With PBE0@PBE, we obtain for monoclinic ordered YTa0.5Nb0.5O4 (space group #3) (at 12 GPa) a calculated min. direct gap of 6.638 eV. Calculations on CsY2CAs (space group P4mm) (+1% biaxial strain in the (001) plane) with HSE06@PBE yield a calculated min. direct gap of 1.369 eV. With r2SCAN meta-GGA, we obtain for a sheet of MoTe2 (+0.5% biaxial strain in its plane) a calculated min. direct gap of 1.086 eV. Calculations on a 2D sheet of germanium telluride with r2SCAN meta-GGA yield a calculated min. direct gap of 0.982 eV.